vdW-DF-cx run on B11 TiAg in P4/nmm finished: unit-cell edge length a = 2.882 Å, cell parameter along the c axis = 8.037 Å; vs observed: a = 4.11 Å (tP4)